| Formula | Space group | Method | Refractive index (RI) | Double refraction |
|---|---|---|---|---|
| SrLaFeSnO6 | P21 | HSE06, on the structure from r²SCAN+U, of the electrons alone, at long wavelengths | 2.108 | 0.014 |
| Sc3VO6 | Ia-3 | HSE06, on the structure from r²SCAN+U, of the electrons alone, at long wavelengths | 2.026 | 0.000 |